Calculated properties

With DFT (r2SCAN), we obtain for F on O's site in amorphous In-Ga-Zn oxide (In:Ga:Zn = 5:1:6) (remark: a learned potential made the glass; not checked against measurements; some of the neutral vacancies are shallow in r2SCAN, and may ionise in a larger cell) a standard deviation over sites of the Fermi level, counted upwards from the conduction band minimum, at which the ion takes two electrons and parts into a neutral O vacancy and a distant ion (charge +1) of 0.25 eV.
Calculations on F on O's site in amorphous In-Ga-Zn oxide (In:Ga:Zn = 2:3:1) with DD-PBE0 (remark: a learned potential made the glass; not checked against measurements; some of the neutral vacancies are shallow in r2SCAN, and may ionise in a larger cell) yield a standard deviation over sites of the Fermi level, counted upwards from the conduction band minimum, at which the ion takes two electrons and parts into a neutral O vacancy and a distant ion (charge +1) of 0.28 eV.
Calculations on Cl on O's site in amorphous InGaZnO4 of low density (5.53 g/cm³) with DFT (r2SCAN) (remark: a learned potential made the glass; not checked against measurements; the sites that gave a value needn't be typical; some of the neutral vacancies are shallow in r2SCAN, and may ionise in a larger cell) yield a standard deviation over sites of the Fermi level, counted upwards from the conduction band minimum, at which the ion takes two electrons and parts into a neutral O vacancy and a distant ion (charge +1) of 0.14 eV.
With HSE06 (relaxed in HSE06), we obtain for a substitutional chlorine impurity (Cl_O) in an amorphous oxide of In and Zn in the atomic ratio 1:3 (remark: a learned potential made the glass; not checked against measurements; some of the neutral vacancies are shallow in r2SCAN, and may ionise in a larger cell) a standard deviation over sites of the Fermi level, counted upwards from the conduction band minimum, at which the ion takes two electrons and parts into a neutral O vacancy and a distant ion (charge +1) of 0.29 eV.